Simulation summary

formula	symmetry	system	method	result
GaHg2Se4Tl	No. 23	-	an optimally tuned hybrid with spin-orbit coupling	computed energy gap 2.08 eV
alpha-ferrous sulfate	-	element: Fe	PBEsol+U+V	average linear-response Hubbard U 7.83 eV; linear-response inter-site V averaged over the ligands 1.14 eV; d-projected weight at the valence-band maximum (VBM) within PBEsol+U+V 5 %
F3Lu2N2Tb	No. 166	-	the learned potential PET-OMat, at its own relaxed structure and not DFT's	equilibrium volume predicted by a machine-learned interatomic potential 13.65 Å3/atom; ML-potential energy of formation for structures optimised with the same potential -2.820 eV atom⁻¹; formation energy with respect to competing phases, with relaxations and energies from the same ML interatomic potential 185 meV per atom
Al3AuNi2Zr3	No. 189	-	r2SCAN	magnetic moment per atom 0.00 μB/atom